crystal & space group & case & functional & result \\
\hline
GeSi4C4Sn & Imm2 & +1% biaxial strain in the (001) plane & DFT-PBE & distance from carbon to the furthest atom in its first coordination sphere 1.965 Å; strain along the (001) plane normal -0.640 % \\
orthorhombic VWC$_{2}$ & Pmm2 & - & DFT-PBEsol & distance from carbon to the furthest atom in its first coordination sphere 2.165 Å \\
orthorhombic Ti$_{4}$CN$_{3}$ & Cmmm & under uniaxial strain of +0.8% in the [001] direction & DFT-PBE & distance from carbon to the furthest atom in its first coordination sphere 2.131 Å; strain averaged over the two transverse directions -0.176 % \\
monoclinic Nb$_{4}$SiCN$_{2}$ & C2/m & (001) plane strained biaxially by +3% & DFT-PBE & distance from carbon to the furthest atom in its first coordination sphere 2.295 Å; strain along the (001) plane normal -2.084 % \\
monoclinic Nb$_{3}$CN$_{2}$ & C2/m & under uniaxial strain of +2.4% in the [001] direction & DFT-r2SCAN & distance from carbon to the furthest atom in its first coordination sphere 2.207 Å; strain averaged over the two transverse directions -0.710 % \\
HfTi3C2N2 & Pmm2 & -1.5% uniaxial strain along [010] & DFT-PBEsol & distance from carbon to the furthest atom in its first coordination sphere 2.209 Å; strain averaged over the two transverse directions 0.284 % \\
orthorhombic W$_{3}$Ta$_{2}$CN$_{4}$ & Amm2 & under uniaxial strain of +1% in the [001] direction & DFT-PBEsol & distance from carbon to the furthest atom in its first coordination sphere 2.233 Å; strain averaged over the two transverse directions -0.210 % \\
orthorhombic LiC & Immm & (001) plane strained biaxially by -1% & DFT-PBE & distance from carbon to the furthest atom in its first coordination sphere 1.257 Å; strain along the (001) plane normal 0.337 % \\
orthorhombic molybdenum hemicarbide & - & (001) plane strained biaxially by -0.5% & DFT (LDA) & distance from carbon to the furthest atom in its first coordination sphere 2.095 Å; strain along the (001) plane normal 0.409 % \\
monoclinic Si$_{2}$CO$_{6}$ & C2 & external pressure of 6 GPa & DFT (LDA) & distance from carbon to the furthest atom in its first coordination sphere 1.378 Å; relative change in volume ΔV/V$_{0}$ -6.154 % \\
orthorhombic calcium carbonate (CaCO$_{3}$) & Pnma & (010) plane strained biaxially by -1% & DFT-PBE & distance from carbon to the furthest atom in its first coordination sphere 1.303 Å; strain along the (010) plane normal 0.711 % \\
monoclinic NbTa$_{2}$TiC$_{4}$ & C2/m & under uniaxial strain of +2% in the [100] direction & DFT-r2SCAN & distance from carbon to the furthest atom in its first coordination sphere 2.250 Å; strain averaged over the two transverse directions -0.445 % \\
monoclinic Ti$_{3}$CN$_{2}$ & C2/m & (001) plane strained biaxially by -1% & DFT-PBEsol & distance from carbon to the furthest atom in its first coordination sphere 2.118 Å; strain along the (001) plane normal 0.616 % \\
monoclinic ordered W$_{0.8}$Mo$_{0.2}$C & Cm & external pressure of 10 GPa & DFT-r2SCAN & distance from carbon to the furthest atom in its first coordination sphere 2.187 Å; relative change in volume ΔV/V$_{0}$ -2.390 % \\
monoclinic NbTa$_{5}$C$_{3}$ & Cm & (100) plane strained biaxially by -1% & DFT-r2SCAN & distance from carbon to the furthest atom in its first coordination sphere 2.206 Å; strain along the (100) plane normal 0.724 % \\
monoclinic GeSi$_{6}$C & Pm & under uniaxial strain of +0.8% in the [010] direction & DFT-PBEsol & distance from carbon to the furthest atom in its first coordination sphere 2.080 Å; strain averaged over the two transverse directions -0.174 % \\
monoclinic Nb$_{6}$C$_{5}$ & - & under uniaxial strain of +1.2% in the [100] direction & DFT-PBE & distance from carbon to the furthest atom in its first coordination sphere 2.290 Å; strain averaged over the two transverse directions -0.270 % \\
monoclinic ThCN & C2/m & (100) plane strained biaxially by -1% & DFT-r2SCAN & distance from carbon to the furthest atom in its first coordination sphere 1.252 Å; strain along the (100) plane normal 0.694 % \\
monoclinic SnSi$_{3}$CGe$_{3}$ & Cm & under uniaxial strain of +1.2% in the [001] direction & DFT-PBE & distance from carbon to the furthest atom in its first coordination sphere 1.927 Å; strain averaged over the two transverse directions -0.237 % \\
Ge3C2 & Cm & +1.5% biaxial strain in the (001) plane & DFT-PBE & distance from carbon to the furthest atom in its first coordination sphere 2.420 Å; strain along the (001) plane normal -1.142 % \\
orthorhombic Nb$_{2}$HfCN$_{2}$ & Imm2 & under uniaxial strain of -2.4% in the [010] direction & DFT-PBEsol & distance from carbon to the furthest atom in its first coordination sphere 2.208 Å; strain averaged over the two transverse directions 0.491 % \\
orthorhombic TiTa$_{3}$C$_{4}$ & Pmmm & - & DFT-PBE & distance from carbon to the furthest atom in its first coordination sphere 2.240 Å \\
orthorhombic Si$_{2}$C$_{3}$ & Imma & external pressure of 9 GPa & DFT-PBEsol & distance from carbon to the furthest atom in its first coordination sphere 1.699 Å; relative change in volume ΔV/V$_{0}$ -3.934 % \\
orthorhombic Ge$_{2}$CSe$_{6}$ & C222 & external pressure of 4.5 GPa & DFT-PBE & distance from carbon to the furthest atom in its first coordination sphere 1.979 Å; relative change in volume ΔV/V$_{0}$ -11.13 % \\